First-principles data

| compound | case | theory | remark | Δns in the atomic sphere relative to the same atom without the defect |
|---|---|---|---|---|
| amorphous In-Ga-Zn oxide (In:Ga:Zn = 1:3:6) | Ga atom (with a share of the trapped electrons; neighbours O at 1.86, 1.87 and 1.87 Å; nearest metal Zn at 2.61 Å; 1.63 Å from the defect) at an O vacancy (charge 0; the missing O was bonded to 1 Ga and 3 Zn; nearest metals Ga at 1.6 Å, Zn at 1.7 Å, Zn at 1.8 Å, Zn at 2.7 Å and Zn at 3.0 Å) | DFT-r2SCAN | a learned potential made the glass | 0.07 |
| amorphous In-Ga-Zn-O (In:Ga:Zn = 3:2:1) | In atom (with a share of the trapped electrons; neighbours O at 2.13, 2.19 and 2.25 Å; nearest metal In at 2.90 Å; 4.35 Å from the defect) at interstitial H (charge -1; as a hydroxyl; nearest metals In at 2.6 Å, Zn at 2.6 Å, In at 2.7 Å, Ga at 2.8 Å and Ga at 3.0 Å) | DFT-r2SCAN | a learned potential made the glass; it may ionize in a larger cell; metals trap two of the electrons, and in HSE06 such forms are almost never as stable as charge +1 | 0.22 |